Calculated properties

crystal & case & method & remark & segregation energy from its most stable site in bulk Ru (negative if bound) (most stable site) [eV] \\
\hline
F solute at the (11-24)[1-100] STGB in hcp Ru & 1.55 solute atoms per nm² & r2SCAN meta-GGA & this method missed its lab check & -1.88 \\